Task: estimate the PET-MAD-S 1.6 (machine-learned potential) result for YAl$_{4}$N$_{5}$ (space group Immm).
Answer: volume 9.7 Å³/atom